r2SCAN gives CaSi$_{7}$N$_{10}$ (Pc) a wavenumber of the highest-lying longitudinal polar phonon of 1208 cm-1. r2SCAN predicts that sodalite-type Na$_{4}$Ga$_{3}$Ge$_{3}$O$_{12}$Cl has a wavenumber of the highest-lying longitudinal polar phonon of 854 cm-1. r2SCAN predicts that CsZn₄BO₁₁P₂ (P2₁/m, #11) has a wavenumber of the highest-lying longitudinal polar phonon of 1326 cm-1. PBEsol+U gives SnV$_{3}$O$_{8}$ (P1) a wavenumber of the highest-lying longitudinal polar phonon of 775 cm-1. r²SCAN and r²SCAN+rVV10 predicts that SrLaAuSeS$_{2}$ (Cmcm) has a wavenumber of the highest-lying longitudinal polar phonon of 272 cm-1. r2SCAN predicts that SrS2 (I4/mcm) has a wavenumber of the highest-lying longitudinal polar phonon of 236 cm-1. r²SCAN and r²SCAN+rVV10 gives CuAlP$_{2}$Se$_{6}$ (R3) a wavenumber of the highest-lying longitudinal polar phonon of 486 cm-1. r2SCAN predicts that GaPOS$_{3}$ (P1) has a wavenumber of the highest-lying longitudinal polar phonon of 1039 cm-1. r²SCAN and r²SCAN+rVV10 gives Sr$_{2}$CaSb$_{2}$ (P-3m1) a wavenumber of the highest-lying longitudinal polar phonon of 177 cm-1. r²SCAN and HSE06 gives Ag3PdF6 (P21/c) a wavenumber of the highest-lying longitudinal polar phonon of 533 cm-1. r2SCAN gives MgZn$_{2}$As$_{2}$ (P-3m1) a wavenumber of the highest-lying longitudinal polar phonon of 273 cm-1. r2SCAN gives MgRh$_{2}$SnO$_{6}$ (R3) a wavenumber of the highest-lying longitudinal polar phonon of 658 cm-1. r2SCAN gives Ba2Hf3O8 (C2/m) a wavenumber of the highest-lying longitudinal polar phonon of 643 cm-1. r²SCAN+U gives NiP$_{2}$O$_{7}$ (P2$_{1}$) a wavenumber of the highest-lying longitudinal polar phonon of 1192 cm-1. r2SCAN predicts that CuAu2PS4 (P1) has a wavenumber of the highest-lying longitudinal polar phonon of 523 cm-1. r²SCAN and HSE06 gives Y₂CuB₄O₁₀ (P2₁/c) a wavenumber of the highest-lying longitudinal polar phonon of 1295 cm-1.